First-principles data

Within HSE06 at r²SCAN's lattice, Si-site Al neighboring Si-site C in α-quartz silicon(IV) oxide (charge -1, C1 symmetry, local vibrational mode: the 3rd highest of 5, in a phonon gap) (remark: its lab check passed, but had no case like this) is found to have a harmonic wavenumber of 1010 cm-1. The band of the Si-Se stretch of SeH bonded to Si (mixed with the motion of the slab's own bonds; one mode per cell) at the reacting site after the step H2Se(g) → SeH* + H* (at the two atoms of one dimer (bare Si and bare Si)) on Si(001)-(2×1) surface terminated with chlorine except at the reaction site (2.4 nm² cell) was studied in r²SCAN+rVV10 (remark: the product may have lower forms), where its harmonic wavenumber equals 438 cm-1. Within GGA-PBEsol, the band of the bend of NH bonded to two Si (mixed with the antisymmetric Si-N stretch of NH bonded to two Si; one mode per cell) at the reacting site after the step N-H* + Hf(NEtMe)4 → N-Hf(NEtMe)3* + HNEtMe on NH2/NH-terminated β-Si3N4(0001) (6.0 NH2 nm⁻², 6.0 NH nm⁻²) (1.5 nm² cell) (remark: such values missed their lab check in r2SCAN+rVV10; the product may have lower forms) is found to have a harmonic wavenumber of 1114 cm-1.